Calculated properties

Within EAM (force field), the (100) surface of CoPt2Ni (I4/mmm) (9.4 Å film) is found to have a surface energy of 2.5 J/m2.